Computed values

One impact of a neutral 25 eV Kr atom on Si(100)-2×1 fully covered by F-Si-Si-F dimers (at normal incidence onto a 0 K slab, aimed 0.1 Å from the highest Si, flight line 0.59 Å from F (1.5 Å above the top) and 0.10 Å from Si (at the top), depth below the top host atom, heights above it negative) was studied in r²SCAN molecular dynamics (remark: one trajectory, not a mean), where its E_kin,slab(t = 69.9 fs) equals 11.50 eV, its E_kin,slab(t = 180.5 fs) equals 5.23 eV, its E_kin,slab(t = 303.5 fs) equals 5.96 eV, its E_kin,slab(t = 411.5 fs) equals 5.36 eV, its E_kin,slab(t = 519.5 fs) equals 4.47 eV and its E_kin,slab(t = 561.5 fs) equals 4.46 eV.